First-principles data

[a hydrogen-like model (on r²SCAN+rVV10's band mass)] CdInPS (space group R3m, No. 160), Y_Cd defect (remark: a hydrogen-like estimate): HSE06 donor ionization energy = 0.01 eV, deepest defect level from the nearest band edge (HSE06) = 0.01 eV
[the study of a defect in HSE06 (with r²SCAN's lattice and size correction)] Ga2GeS (space group I-42d), S vacancy: HSE06 donor ionization energy = 1.03 eV, E_A − E_VBM of the defect (HSE06) = 1.10 eV, deepest defect level from the nearest band edge (HSE06) = 0.52 eV